Relaxed structures from a DFT study of Sc on Si's site in SiC (F-43m)

They can include metastable forms and reference structures, such as a clean host or a free molecule. Learned potentials proposed many of the starting structures, and made any amorphous part.

A periodic cell (C108ScSi107, charge -1), relaxed in HSE06:
216
Lattice="0 13.0701 0 -13.0701 0 0 0 0 13.0701" pbc="T T T"
Si -4.355 4.356 -0.001
Si -2.176 6.535 0
Si 0.001 8.712 0.003
Si -10.892 10.889 0
Si -8.713 13.069 -0.001
C -11.978 1.09 1.085
C -7.623 1.088 1.085
C -3.271 1.092 1.083
C -9.797 3.262 1.083
C -5.445 3.266 1.085
C -1.09 3.264 1.085
C -11.978 5.415 1.058
C -7.619 5.44 1.083
C -3.267 5.444 1.087
C -9.772 7.621 1.058
C -5.447 7.621 1.085
C -1.089 7.622 1.087
C -11.979 9.802 1.087
C -7.621 9.803 1.085
C -3.296 9.803 1.058
C -9.801 11.981 1.087
C -5.449 11.984 1.083
C -1.09 12.01 1.058
Si -6.535 0.001 2.175
Si -2.182 0.003 2.172
Si -8.71 2.176 2.175
Si -4.358 2.178 2.175
Si 0.001 2.177 2.176
Si -10.886 4.351 2.172
Si -6.533 4.354 2.175
Si -2.176 4.357 2.178
Si -13.047 6.513 2.156
Si -8.708 6.529 2.172
Si -4.354 6.535 2.178
Si -10.87 8.69 2.156
Si -6.534 8.712 2.176
Si -2.198 8.735 2.156
Si -8.714 10.889 2.178
Si -4.36 10.896 2.172
Si -0.021 10.911 2.156
Si -10.892 13.068 2.178
C -11.854 7.497 3.14
C -1.214 9.927 3.14
C -9.798 1.09 3.264
C -5.452 1.095 3.264
C -1.089 1.088 3.265
C -11.979 3.266 3.265
C -7.616 3.259 3.264
C -3.27 3.264 3.264
C -9.772 5.415 3.264
C -5.447 5.442 3.264
C -1.089 5.444 3.265
C -7.623 7.622 3.265
C -3.267 7.622 3.265
C -9.801 9.802 3.265
C -5.445 9.802 3.265
C -11.979 11.981 3.265
C -7.621 11.983 3.264
C -3.296 12.01 3.264
Si -10.87 6.513 4.333
Si -2.198 10.911 4.333
Si -8.7 0.011 4.357
Si -4.368 0.011 4.354
Si -10.89 2.177 4.355
Si -6.534 2.177 4.355
Si -2.178 2.177 4.355
Si -8.7 4.343 4.354
Si -4.368 4.343 4.357
Si 0.001 4.36 4.355
Si -6.534 6.533 4.355
Si -2.198 6.513 4.378
Si -8.717 8.712 4.355
Si -4.351 8.712 4.355
Sc 0.001 8.712 4.355
Si -10.87 10.911 4.378
Si -6.534 10.891 4.355
Si 0.001 13.065 4.355
C -11.979 1.088 5.446
C -7.616 1.095 5.446
C -3.27 1.09 5.446
C -9.798 3.264 5.446
C -5.452 3.259 5.446
C -1.089 3.266 5.446
C -11.979 5.444 5.445
C -7.621 5.442 5.446
C -3.296 5.415 5.446
C -9.801 7.622 5.445
C -5.445 7.622 5.446
C -7.623 9.802 5.446
C -3.267 9.802 5.445
C -9.772 12.01 5.446
C -5.447 11.983 5.446
C -1.089 11.98 5.445
C -1.214 7.497 5.57
C -11.854 9.927 5.57
Si -10.886 0.003 6.539
Si -6.533 0.001 6.535
Si -8.71 2.178 6.535
Si -4.358 2.176 6.535
Si 0.001 2.177 6.534
Si -10.892 4.357 6.532
Si -6.535 4.354 6.535
Si -2.182 4.351 6.539
Si -8.714 6.535 6.532
Si -4.36 6.529 6.539
Si -6.534 8.712 6.534
Si -8.708 10.896 6.539
Si -4.354 10.889 6.532
Si -2.176 13.068 6.532
Si -0.021 6.513 6.554
Si -10.87 8.735 6.554
Si -2.198 8.69 6.554
Si -13.047 10.911 6.554
C -9.797 1.092 7.627
C -5.445 1.088 7.625
C -1.09 1.09 7.626
C -11.978 3.264 7.626
C -7.623 3.266 7.625
C -3.271 3.262 7.627
C -9.801 5.444 7.624
C -5.449 5.44 7.627
C -11.979 7.622 7.624
C -7.621 7.621 7.626
C -5.447 9.803 7.626
C -1.089 9.802 7.624
C -7.619 11.984 7.627
C -3.267 11.981 7.624
C -1.09 5.415 7.653
C -3.296 7.621 7.653
C -9.772 9.803 7.653
C -11.978 12.01 7.653
Si -13.068 0.011 8.724
Si -8.711 0 8.714
Si -10.889 2.178 8.714
Si -6.534 2.177 8.713
Si -2.179 2.176 8.714
Si 0 4.343 8.724
Si -8.713 4.356 8.712
Si -4.357 4.354 8.714
Si -10.892 6.535 8.711
Si -6.535 6.532 8.714
Si -2.182 6.529 8.716
Si -8.7 8.713 8.724
Si -4.368 8.711 8.724
Si 0.001 8.712 8.708
Si -10.886 10.896 8.716
Si -6.533 10.892 8.714
Si -2.176 10.889 8.711
Si -4.355 13.069 8.712
C -11.978 1.095 9.809
C -7.622 1.089 9.802
C -3.269 1.088 9.801
C -9.799 3.266 9.801
C -5.446 3.265 9.802
C -1.09 3.259 9.809
C -11.978 5.442 9.804
C -7.623 5.442 9.801
C -3.271 5.44 9.805
C -9.798 7.621 9.804
C -5.452 7.621 9.809
C -1.089 7.622 9.802
C -11.979 9.802 9.802
C -7.616 9.803 9.809
C -3.27 9.803 9.804
C -9.797 11.984 9.805
C -5.445 11.982 9.801
C -1.09 11.983 9.804
Si -10.889 0.001 10.891
Si -6.534 0 10.89
Si -2.179 0.001 10.89
Si -8.712 2.177 10.89
Si -4.356 2.177 10.89
Si 0.001 2.177 10.89
Si -10.889 4.354 10.89
Si -6.534 4.355 10.89
Si -2.179 4.354 10.891
Si -8.71 6.532 10.89
Si -4.358 6.532 10.891
Si 0.001 6.533 10.89
Si -10.89 8.712 10.89
Si -6.534 8.712 10.89
Si -2.178 8.712 10.89
Si -8.71 10.892 10.891
Si -4.358 10.892 10.89
Si 0.001 10.891 10.89
C -9.799 1.088 11.979
C -5.446 1.089 11.978
C -1.09 1.095 11.972
C -11.978 3.259 11.972
C -7.622 3.265 11.978
C -3.269 3.266 11.979
C -9.797 5.44 11.975
C -5.445 5.442 11.979
C -1.09 5.442 11.977
C -11.979 7.622 11.979
C -7.616 7.621 11.972
C -3.27 7.621 11.977
C -9.798 9.803 11.977
C -5.452 9.803 11.972
C -1.089 9.802 11.979
C -11.978 11.983 11.977
C -7.623 11.982 11.979
C -3.271 11.984 11.975
Si -4.357 0 13.067
Si 0 0.011 13.057
Si -10.889 2.176 13.067
Si -6.534 2.177 13.068
Si -2.179 2.178 13.067
Si -13.068 4.343 13.056
Si -8.711 4.354 13.067
Si -10.886 6.529 13.064
Si -6.533 6.532 13.067
Si -8.7 8.711 13.056
Si -4.368 8.714 13.057
Si -6.535 10.892 13.067
Si -2.182 10.896 13.064
